DFT results

The Zn–Ge complex (ZnSi–GeSi) in diamond cubic Si (Fd-3m, No. 227) (charge +1, spin 3/2, about C3v symmetry, nucleus: Si with 3 Si at 2.35 to 2.36 Å and 1 Ge at 2.39 Å, 3.95 Å from the atom with the most spin, mean of 3 alike) was studied in PBEsol on HSE06 geometries (remark: the ground state is unsure; probably depends on the cell's size; sensitive to the k-mesh; the isotropic part lacks core polarization), where its isotropic ²⁹Si hyperfine coupling a equals -0.68 MHz and its axial ²⁹Si hyperfine coupling b (A∥ = a + 2b) equals -1.27 MHz.